Simulation summary

PBEsol gives InAsO4 (space group Cmmm) (remark: doubtful: the gap is so narrow that the bands may be crossed or inverted) a calculated smallest direct gap of 0.033 eV.
PBEsol gives trigonal AlIn5N3P3 (space group #156) a formation energy of -0.1 eV per atom.